Simulation summary

1. barium aluminum oxide (BaAl2O4) (R-3m, rhombohedral): DFT (r2SCAN) energy of formation -3.25 eV per atom [experiment: BaAl2O4 (P63): formation enthalpy = -2327.6 kJ/mol (298 K)]
2. Sc3Ru4Al12 intermetallic (P63/mmc, hexagonal): DFT (r2SCAN) volume 15.9 Å³ per atom
3. Ba4SrH4(CN2)3 (Pba2, orthorhombic): hybrid DFT (HSE06) calculated band gap 3.50 eV
4. rhodium platinum germanide (RhPt6Ge) (Fm-3m, cubic): DFT (r2SCAN) density 18.58 g/cm³, cohesive energy 5.55 eV/atom, states at Fermi level 1.064 per eV per atom
5. CrHg8P15 (P3m1): DFT (r2SCAN) net moment 0.00 μB per atom
6. Th2Te3F2 (R3m, rhombohedral): DFT (r2SCAN) volume 27.7 Å³ per atom
7. bismuth selenide (Bi13Se2) (P-3m1, trigonal): r2SCAN+rVV10 energy of formation -0.08 eV per atom
8. neodymium copper nickel oxide (NdCu3Ni4O12) (R-3, rhombohedral): DFT (r2SCAN) mass that the first step gives off as O2 2.5 %
9. Ta3O6N (Pa-3), (100) surface: DFT (r2SCAN) ionization potential 8.34 eV
10. Be2Al5Si2As9 (C2, monoclinic): hybrid DFT (HSE06) net moment 0.00 μB per atom
11. Mo3Ge2Si4 (I4/mmm, tetragonal): DFT (r2SCAN) volume 13.9 Å³ per atom
12. silver fluoride (AgF) (P63/mmc, hexagonal), (20-21)-oriented surface: DFT (r2SCAN) ionization potential 5.93 eV